First-principles data

crystal & case & method & remark & result \\
\hline
N3≡Ga• + SH near the polar-face Si3N4/GaN interface & Si3N4/GaN interface 1, gallium-polar (0001) orientation of the GaN, 0.6 Å into the GaN & HSE06 & one site in one model; a metastable level; the glass itself may hold the carrier; a lower structure may be missing; a nearby site is lower; a lower state of another sort isn't counted; this method missed its lab check & transition level above valence band of GaN (+1/0) 0.82 eV \\
oxygen vacancy near the Al2SiO5/GaN(0001) interface & amorphous Al2SiO5 on GaN(0001) (Ga face), interface no. 1, 2.6 Å from the interface into the Al2SiO5, site with 2 Si nearest neighbours & HSE06 & one site in one model; a nearby site is lower; a lower state of another sort isn't counted; includes a wider rearrangement of the stack; not converged with the cell's size; a lower structure may be missing; this method missed its lab check & transition level above valence band of GaN (+2/0) 2.38 eV; transition level below conduction band of GaN (+2/0) 0.83 eV; transition level above valence band of amorphous Al2SiO5 (+2/0) 3.21 eV; transition level below conduction band of amorphous Al2SiO5 (+2/0) 2.51 eV \\
O vacancy with 2 N in place of 2 O beside it near the interface of SiO2 on the polar faces of GaN & 0.7 Å into amorphous SiO2 from interface 1 (Ga face, (0001), of GaN) & r2SCAN & one site in one model; one charge is only metastable; involves a charge at which two N have bonded as N2 or its anion; the defect moves or rebonds away from this site; includes a wider rearrangement of the stack; the same calculation in HSE06 missed its lab check & transition level above valence band of GaN (+2/+1) -0.12 eV \\
nitrogen vacancy near the HfO2/GaN(0001) interface & d = 0.9 Å from interface 2 into GaN, (000-1) N-face of GaN abutting HfO2, NN: 3 Ga + 1 Hf & r2SCAN & one site in one model; one charge is only metastable; the defect moves or rebonds away from this site; includes a wider rearrangement of the stack; the same calculation in HSE06 missed its lab check & transition level above valence band of GaN (+3/+2) 2.44 eV; transition level above valence band of GaN (+2/+1) 2.40 eV \\
nitrogen vacancy near the Al2O3/GaN(0001) interface & Al2O3/GaN interface 1, gallium-polar (0001) orientation of the GaN, 4.1 Å into the GaN & HSE06 & one site in one model; a metastable level; this method missed its lab check & transition level above valence band of GaN (+3/+2) 0.52 eV; transition level above valence band of GaN (+2/+1) 0.45 eV \\
single aluminum vacancy near the interface of fully strained Al0.5Ga0.5N on (0001)-oriented GaN & interface 1 (Ga-polar (0001) GaN vs Al0.5Ga0.5N), 1.6 Å into Al0.5Ga0.5N, 4 N nearest neighbours & HSE06 & one site in one model; a metastable level; the defect moves or rebonds away from this site; a broken-symmetry spin state; this method missed its lab check & transition level above valence band of GaN (+2/+1) 0.89 eV; transition level below conduction band of GaN (+2/+1) 2.32 eV; transition level above valence band of Al0.5Ga0.5N (+2/+1) 1.21 eV; transition level below conduction band of Al0.5Ga0.5N (+2/+1) 2.94 eV \\
a Ga vacancy with added 3 H near the interface of pseudomorphic Al0.25Ga0.75N on GaN(0001) & 4.2 Å into the Al0.25Ga0.75N from interface 1, the Ga face, (0001), of GaN against Al0.25Ga0.75N & HISS & one site in one model; the same calculation in HSE06 missed its lab check & transition level above valence band of GaN (+1/0) 0.98 eV \\